Computed values

Calculations on weberite-type Ag2O7Te2 (-1.5% biaxial strain in the (001) plane) with PBEsol yield an energy relative to the unstrained cell of 3.709 meV/atom and a mean in-plane stress, positive in tension of -2.921 GPa.

With r2SCAN, we obtain for AuIr3Y4 [P4/mmm, #123] (+1% uniaxial strain along [100]) an energy relative to the unstrained cell of 0.872 meV/atom and a uniaxial stress, positive in tension of 0.902 GPa.

With PET-OMAD-S (machine-learned potential), we obtain for Pd2In3 [P-3m1] (-3% biaxial strain in the (10-10) plane) an energy relative to the unstrained cell of 18.80 meV/atom and a mean in-plane stress, positive in tension of -5.294 GPa.

Calculations on La3Ni2Sn7 [Cmmm, #65] (-2.4% uniaxial strain along [010]) with r2SCAN (remark: doubtful) yield an energy relative to the unstrained cell of 5.683 meV/atom.

Calculations on Fe2Sb3 [R-3c, #167] (-0.75% biaxial strain in the (0001) plane) with HSE06 (remark: doubtful) yield an energy relative to the unstrained cell of 1.124 meV/atom and a mean in-plane stress, positive in tension of -0.942 GPa.

Calculations on Cr2NiO6Sn [R3, #146] (+0.75% biaxial strain in the (11-20) plane) with SevenNet-l3i5 (machine-learned potential) yield an energy relative to the unstrained cell of 0.988 meV/atom and a mean in-plane stress, positive in tension of 1.936 GPa.

Calculations on Cu2Si2Zn [C2/m, #12] (+2% biaxial strain in the (001) plane) with HSE06 (remark: doubtful) yield an energy relative to the unstrained cell of 6.331 meV/atom.

With MACE-MPA-0 (machine-learned potential), we obtain for beta-dimolybdenum nitride (+2.4% uniaxial strain along [110], other dimensions held) an energy relative to the unstrained cell of 9.165 meV/atom and a uniaxial stress, positive in tension of 9.616 GPa.

Calculations on Co3Fe2Pt [P-3m1, #164] (+2.4% uniaxial strain along [0001], other dimensions held) with PET-OMat-S (machine-learned potential) yield an energy relative to the unstrained cell of 7.242 meV/atom and a uniaxial stress, positive in tension of 7.616 GPa.

Calculations on Ba2S2Te2Zr [I4/mmm, #139] (-1.5% uniaxial strain along [001]) with PBEsol yield an energy relative to the unstrained cell of 1.875 meV/atom and a uniaxial stress, positive in tension of -1.294 GPa.

Calculations on silicon monotelluride [C2, #5] (+0.5% uniaxial strain along [100]) with rVV10 yield an energy relative to the unstrained cell of 0.052 meV/atom and a uniaxial stress, positive in tension of 0.102 GPa.

Calculations on ordered Si1.5Ge0.5C3 [Cm, #8] (+2.4% uniaxial strain along [100], other dimensions held) with SevenNet-0 (machine-learned potential) yield an energy relative to the unstrained cell of 6.081 meV/atom and a uniaxial stress, positive in tension of 8.281 GPa.

With vdW-DF-C09, we obtain for ZnSnSb2 [I-42d] (+1.5% uniaxial strain along [100]) an energy relative to the unstrained cell of 0.832 meV/atom and a uniaxial stress, positive in tension of 0.564 GPa.

With PET-OMat-S (machine-learned potential), we obtain for CoMnV6 [Cmmm, #65] (+1.5% biaxial strain in the (010) plane, other dimensions held) an energy relative to the unstrained cell of 7.786 meV/atom and a mean in-plane stress, positive in tension of 6.476 GPa.

With PET-OMat-S+D3(BJ) (machine-learned potential), we obtain for AsBiCa2OSr2 [I4mm, #107] (+1.5% biaxial strain in the (110) plane) an energy relative to the unstrained cell of 4.041 meV/atom and a mean in-plane stress, positive in tension of 1.589 GPa.

With MACE-MPA-0 (machine-learned potential), we obtain for AgPSe [Pnma, #62] (+1.6% biaxial strain in the (001) plane, other dimensions held) an energy relative to the unstrained cell of 3.189 meV/atom and a mean in-plane stress, positive in tension of 1.328 GPa.

With GFN1-xTB (tight binding), we obtain for indium(III) nitride [P4_2/mnm, #136] (-1% biaxial strain in the (001) plane) an energy relative to the unstrained cell of 1.101 meV/atom and a mean in-plane stress, positive in tension of -0.994 GPa.

With PET-OMat-S (machine-learned potential), we obtain for MoNbW5 [Fmm2, #42] (+2% biaxial strain in the (010) plane) an energy relative to the unstrained cell of 17.00 meV/atom and a mean in-plane stress, positive in tension of 8.079 GPa.

Calculations on Bi2O2Se3Sr2 [C2/m, #12] (+3% biaxial strain in the (001) plane, other dimensions held) with PBEsol yield an energy relative to the unstrained cell of 12.79 meV/atom and a mean in-plane stress, positive in tension of 2.687 GPa.

Calculations on CH3SiNO [Pnma, #62] (+2% biaxial strain in the (001) plane) with CHGNet 0.3.0+D3(BJ) (machine-learned potential) (remark: doubtful: it relaxed to a cell whose proportions differ from the given one's by over 8%) yield an energy relative to the unstrained cell of 0.541 meV/atom and a mean in-plane stress, positive in tension of 0.280 GPa.

With Tersoff (force field), we obtain for 87R-silicon carbide (-1.2% biaxial strain in the (11-20) plane) an energy relative to the unstrained cell of 5.363 meV/atom and a mean in-plane stress, positive in tension of -7.252 GPa.

Calculations on Mo3W4 [R-3m, #166] (+1.2% biaxial strain in the (0001) plane) with EAM (force field) yield an energy relative to the unstrained cell of 7.166 meV/atom and a mean in-plane stress, positive in tension of 5.979 GPa.

Calculations on ordered Ga0.5Al1.5NP [P3m1, #156] (+0.75% biaxial strain in the (11-20) plane) with OFR2 yield an energy relative to the unstrained cell of 1.521 meV/atom and a mean in-plane stress, positive in tension of 1.627 GPa.

Calculations on cubic perovskite BaO3V (+3% uniaxial strain along [111], other dimensions held) with MACE-MPA-0 (machine-learned potential) yield an energy relative to the unstrained cell of 9.956 meV/atom and a uniaxial stress, positive in tension of 7.902 GPa.